crystal	method	ΔV on dopant incorporation [Å^3]	residual energy following removal of the dopant impurity [eV]	magnitude of the volume change remaining once the dopant is removed [Å^3]
As_Si defect at film site 3 of Si/a-Ti$_{0.50}$Si$_{0.50}$ interface sample 7 (coordination environment: 7 Ti, 1 Si)	r²SCAN	2.60	0.0012	0.017
P for Si in plane 2 (site 2, with 2 Ge and 2 Si as neighbours) at a contact of amorphous Ti0.50(Si,Ge)0.50 on Si0.5Ge0.5, sample 12	r²SCAN	0.611	0.00098	0.17